Calculated properties

Task: estimate the DFT (PBEsol) result for a Tl2SnS2(0 0 1) slab (Fddd, no. 70).
Answer: work function 3.70 eV

Task: estimate the r2SCAN+rVV10 result for an InSn3Sb(1 0 0) slab (Imma, no. 74).
Answer: work function 4.16 eV

Task: estimate the r2SCAN meta-GGA result for a TiV2Pd9(0001) slab (P-3m1, no. 164).
Answer: work function 4.69 eV

Q: What does r2SCAN meta-GGA give for a NbMoAs2(1 0 1) slab (P2_1/m, no. 11)?
A: The work function is 4.71 eV.

Q: What does r2SCAN meta-GGA give for a MnCoB(1 1 2) slab (Pnma, no. 62)?
A: The work function is 4.63 eV.

Task: estimate the r2SCAN meta-GGA result for a VFe2B4(0 1 0) slab (Immm, no. 71).
Answer: work function 4.24 eV

Q: What does r2SCAN meta-GGA give for a Ru3B(10-14) slab (R-3c, no. 167)?
A: The work function is 4.81 eV.

Q: What does r2SCAN meta-GGA give for a TaSbAs(2 0 -1) slab (C2/m, no. 12)?
A: The work function is 4.85 eV.